formula; symmetry; case; method; result
tetragonal Ge2TeS; P4/mmm, no. 123; -; DFT (PBE); average volume per atom 24.0 Å^3/atom
monteponite (CdO); -; neutral Cd monovacancy, 32-atom cell; DFT (PBEsol); "total magnetization of the cell 2.027 Bohr magnetons; maximum local spin moment 0.135 Bohr magnetons"